First-principles data

compound  case  method  remark  quadrupole coupling C_Q of ¹⁷O [MHz]
a-InGaZnO₄ (cooling rate 3 K/ps)  O atom (bonded to 1 In, 1 Ga and 1 Zn at 1.80 to 2.06 Å), defect-free, quenched sample 5  LAK on r2SCAN geometries  such values missed their lab check; a learned potential made the glass  4.13